Computed values

Within r²SCAN+rVV10, Eu2PdGe (Amm2) is found to have a heat of formation of -0.74 eV per atom.